Calculated properties

Within r2SCAN, a vacancy of O in monoclinic HfO2 (space group P21/c) (on the O site with 4 Hf neighbours at a mean 2.20 Å, net spin 1 μB at charge -1 and 2 μB at charge -2) (remark: the spin is unsure; one charge would lose its carrier to a band) is found to have a mass-weighted displacement ΔQ between the charge states (-1/-2) of 1.97 amu^½ Å and a largest displacement of an atom between the charge states (-1/-2) of 0.14 Å. A vacancy of O next to interstitial H in Si2N2O (space group Cmc21) (charge -1, C1 symmetry) was studied in RPBE at r2SCAN's lattice, where its bond length H-Si (at the defect) equals 1.550 Å. Within ωB97M-V//ωB97X-D3(BJ), gaseous GeF2I2 (name: difluorodiiodogermane) (remark: not checked against measurements) is found to have an adiabatic ionization energy of 10.08 eV and an adiabatic electron affinity of 2.41 eV. A Ga atom (bonded to 4 O; 2.24 Å from the defect) at an O vacancy (charge +2; the missing O was bonded to 1 In and 2 Ga; nearest metals Ga at 1.9 Å, Ga at 2.2 Å, In at 2.7 Å, Ga at 3.2 Å and Zn at 3.5 Å) in low-density a-InGaZnO4 model with ρ = 5.24 g·cm⁻³ was studied in r2SCAN (remark: such values missed their lab check; a learned potential made the glass), where its quadrupole coupling C_Q of ⁷¹Ga equals 16.9 MHz and its field-gradient asymmetry η equals 0.58. wurtzite GaN with 8.33% Zn and 8.33% Ti on the cation sublattice ((0001)-oriented film at -2% biaxial strain, single Ga40Zn4Ti4N48 special quasirandom structure, monodomain) was studied in r2SCAN+rVV10 (remark: this method missed its lab check), where its piezoelectric constant d33,f of a clamped film (along its normal) equals 1.50 pm/V. gaseous GeHBr2 (name: dibromogermyl radical) was studied in ωB97M-V//ωB97X-D3(BJ) (remark: not checked against measurements), where its vertical ionization energy equals 8.94 eV, its adiabatic ionization energy equals 7.94 eV, its vertical electron affinity equals 2.28 eV, its adiabatic electron affinity equals 3.15 eV and its anion vertical detachment energy equals 3.71 eV. the uncharged aqueous species [Cd(HO2)2(H2O)4] (octahedral, singlet, ligand bound by 2 O, protonated at O ×2; ligand, in any protonation state: peroxide) was studied in B3LYP-D4/C-PCM with no outer waters, where its O-H bond length of the most positive H equals 0.971 Å, its zero-point energy equals 337.5 kJ/mol and its coordination number of Cd equals 6. The band of the scissor of NH2 bonded to Si (6 modes per cell) at the reacting site after the step N-H* + MoCl5 → N-MoCl4* + HCl on (0001) face of beta-Si3N4 carrying 6.0 NH2 sites and 6.0 NH sites per nm² (slab model with a cell area of 1.5 nm²) was studied in r2SCAN+rVV10 (remark: such values missed their lab check in r2SCAN+rVV10; the product may have lower forms), where its harmonic wavenumber (intensity-weighted mean) equals 1553 cm-1 and its harmonic wavenumber with D in place of H equals 1164 cm-1. A Zn atom (bonded to 4 O; 3.67 Å from the defect) at an O vacancy holding one H (charge +1; as H on metal; the missing O was bonded to 4 In; nearest metals In at 2.1 Å, In at 2.2 Å, In at 2.2 Å, In at 2.4 Å and Zn at 3.5 Å) in amorphous In-Zn oxide (In:Zn = 1:1) was studied in HSE06 on r2SCAN geometries (remark: such values missed their lab check; a learned potential made the glass), where its quadrupole coupling C_Q of ⁶⁷Zn equals 22.6 MHz. the gas-phase dissociative electron attachment e⁻ + SbCl2(OMe) → SbCl2 + OCH3⁻ was studied in PBE0-D3(BJ)//ωB97X-D3(BJ) (remark: not checked against measurements), where its thermochemical threshold energy at 0 K equals 1.55 eV. Within r2SCAN+rVV10, the etch step (*O)3ZrF + HCl(g) → (*O)2ZrClF···*OH (HCl adding across the Zr-O back bond; Zr in place of the reacting Si atom) on α-cristobalite SiO2(101) with 4.9 single silanols per nm² (1.63 nm² cell) (remark: so low a frequency is only rough) is found to have a lower bound on the transition state's imaginary frequency of 194 cm-1. the reactant complex of the gas-phase ligand exchange TiCpCl3 + AlH3 → TiHCpCl2 + AlH2Cl (calculated as a singlet) was studied in ωB97M-V//ωB97X-D3(BJ) (remark: not checked against measurements), where its enthalpy at 298 K relative to the separated reactants equals -49.5 kJ/mol. An O atom (bonded to 3 W of the surface) of reacted N2O (split into N2 (on W) and O (on W)) on bare W(110) (coverage 0.88 per nm²) was studied in RPBE ΔSCF on r2SCAN+rVV10 geometries (remark: its lab check passed, but had no case like this; other products may be lower), where its core-level O 1s binding energy (from the Fermi level, calibrated to one measured line) equals 530.61 eV. the gas-phase dissociative electron attachment e⁻ + TeMe(NHMe) → TeMe⁻ + NHMe was studied in r2SCAN-D4//ωB97X-D3(BJ) (remark: not checked against measurements), where its thermochemical threshold energy at 0 K equals 0.13 eV. decomposition of adsorbed SiH(CH3)2 to adsorbed SiHCH3 and adsorbed CH3 on the Ru(0001) surface was studied in non-spin-polarized r2SCAN+rVV10//rev-vdW-DF2 in VASP (remark: the same calculation in rev-vdW-DF2 missed its lab check; these minima needn't be the lowest), where its forward barrier from the local minimum just before the transition state equals 0.355 eV and its reverse barrier from the local minimum just after the transition state equals 0.447 eV. Within r2SCAN+rVV10, a shorted metal-ferroelectric-metal structure of Pca2_1 Hf0.5Zr0.5O2(001) with Mo(110) as top and bottom electrodes (4 cation layers thick, ordered alloy, bcc Mo strained to match the film, abrupt interfaces, single domain, polarization referenced to cubic fluorite) (remark: not checked against measurements; rough, as the film has no bulk-like middle) is found to have an out-of-plane polarization in the film's middle as a share of the bulk's of 96 %. polar o-ZrO2 with 3.12% of the cations replaced by Ba and 1.56% of the O sites left vacant as compensation ((111) film with ε_xx = ε_yy = +2% in the film plane, one Zr31BaO63 SQS supercell, homogeneous reversal via space group Pbcm, O atoms traversing the cation planes) was studied in PBEsol (remark: the same calculation in r2SCAN+rVV10 missed its lab check; real films switch at far lower fields), where its intrinsic coercive field from the path's steepest slope (forward) equals 16.1 MV/cm and its intrinsic coercive field from the path's steepest slope (backward) equals 14.3 MV/cm. Within r2SCAN, a-GaZnO_x (Ga:Zn = 2:1) (remark: a learned potential made the glass) is found to have a mean Bader charge of Ga of 1.96 e, a mean Bader charge of Zn of 1.33 e and a mean Bader charge of O of -1.31 e. Ru on Nb's site in NbC (space group Fm-3m) (rich limits set by the pure elements or spontaneous vacancies, ignoring other compounds) was studied in optB86b-vdW on r2SCAN geometries (remark: not checked against measurements), where its solution energy (Nb-rich, Ru from bulk Ru) equals 2.04 eV and its solution energy (C-rich, Ru from bulk Ru) equals 1.92 eV. gaseous LaBr was studied in ωB97M-V//PBE0-D3(BJ) (remark: spin-contaminated; a ground state's spin is unsure), where its energy of the triplet relative to the singlet equals 12.4 kJ/mol. Within HSE06, a near-interfacial H_i defect in the SiO2-on-Si(001) structure (model #2) (0.4 Å into the Si from interface 2, bonded to 2 Si at charge +1, bonded to 1 Si at charge -1) (remark: one site in one model; a metastable level; its depth differs with its charge; this method missed its lab check) is found to have a transition level above valence band of Si (+1/0) of 0.93 eV, a transition level below conduction band of Si (+1/0) of 0.19 eV, a transition level above valence band of amorphous SiO2 (+1/0) of 4.66 eV and a transition level below conduction band of amorphous SiO2 (+1/0) of 2.81 eV. polar orthorhombic Hf0.5Zr0.5O2 with both Ge substitution (3.12% of cation sites) and uncompensated O-site vacancies (3.12% of O sites) (cell relaxed to zero stress, single Zr16Hf15GeO62 SQS, all units switched together via the tetragonal structure) was studied in HSE06 on r2SCAN+rVV10 geometries, where its calculated band gap (at the transition state) equals 2.4 eV. A Zn atom (neighbours O at 1.96, 1.98, 1.99 and 2.01 Å; nearest metal Zn at 2.89 Å; 2.5 Å from the defect) at interstitial H (charge +1; as a hydroxyl; nearest metals Zn at 2.3 Å, Zn at 2.5 Å, Zn at 2.5 Å, In at 2.6 Å and Ga at 2.7 Å) in amorphous In-Ga-Zn-O (In:Ga:Zn = 1:1:4) was studied in r2SCAN (remark: not checked against measurements; a learned potential made the glass; without the cell's charged background, about 0.2 eV higher per unit of positive charge; with the core hole its sign may differ), where its initial-state Zn 1s binding-energy shift (relative to its element's mean in the defect-free film) equals 0.35 eV and its initial-state Zn 1s binding-energy shift (relative to the same atom without the defect) equals 0.15 eV. the gas-phase ion-pair process e⁻ + Al(SH)2 → Al(SH)⁺ + SH⁻ + e⁻ was studied in B2GP-PLYP-D3(BJ)//ωB97X-D3(BJ) (remark: not checked against measurements), where its thermochemical threshold energy at 0 K equals 8.56 eV. F diffusion into the Si-terminated Mo3Si(110) surface (F areal density 1.5 nm⁻², initial state: most stable surface site, final state: most stable subsurface site no deeper than 2.15 Å) was studied in r2SCAN+rVV10 on rescaled rev-vdW-DF2 geometries (remark: not checked against measurements; the saddle leads to a state with a displaced host atom), where its overall barrier (without zero-point energy) equals 5.64 eV. Within TASK on r2SCAN geometries, heavily aluminum-doped ZnO (P63mc, 2.78% of the zinc replaced, 1.2×10²¹ dopant atoms/cm³) (regularly spaced neutral dopants, constrained to the pristine r2SCAN cell, no SO coupling) (remark: the same calculation in HSE06 missed its lab check) is found to have a calculated change in the band gap on doping (between the host-like band edges) of -0.046 eV. Within HSE06, w-AlN:Sc with Sc at 27.1% of cation sites (relaxed lattice parameters and positions (zero stress), one Al35Sc13N48 SQS, no configurational averaging) is found to have a lattice constant a of 3.230 Å and a lattice constant c of 5.005 Å. Within r2SCAN+rVV10, Cl2(ads) on a-Al2O3, OH site density 7.2 /nm² (adsorbed without dissociation, 0.90/nm²) (remark: not checked against measurements; one small patch, and a learned potential made the glass; the surface is metastable, as it has a lower form) is found to have an adsorption energy (negative if bound) of -0.66 eV. Within PBEsol, randomly placed interstitial B atoms in Ir (space group Fm-3m) (2.9 per 100 lattice sites) is found to have a shortest distance from B to the nearest B of 2.77 Å, a shortest distance from B to the nearest Ir of 2.00 Å and a shortest distance from Ir to the nearest Ir of 2.59 Å. SiClN(C(CH3)(NCH3))(CH3)(a) fragmentation to SiN(C(CH3)(NCH3))(CH3)(a) + Cl(a) on (111)-oriented CoSi2 with a terminating layer of Si was studied in rev-vdW-DF2 (remark: not checked against measurements), where its reaction energy (each species adsorbed separately) equals 0.00 eV. The removal of one surface atom as Ag(g) on (111)-oriented silver with a clean surface (in-plane supercell area: 0.86 nm2) was studied in rev-vdW-DF2//r2SCAN+rVV10 (remark: not checked against measurements; an upper bound), where its removal energy (at the easiest site found, with any ligands taken from the surface) equals 3.41 eV. Within PBE0-D3(BJ) on r2SCAN+rVV10 geometries, one HF molecule in BPSG with an atomic ratio B:P:Si = 3:2:14 (modeled as Si28B6P4O75) (remark: not checked against measurements; the glass is a bond-switching model; for the intact gas, which may also react with the glass) is found to have a solution energy at the lowest site (from the free gas, negative if bound, median over 5 cells) of -0.60 eV.